mBEEF run on ordered SrPb2Te1.5Se1.5 [C2/m] (remark: doubtful: it includes the strain energy of another functional's geometry) finished: ΔH_mix relative to SrPb2Te3 (Immm) and SrPb2Se3 (Immm) = 16.25 meV/atom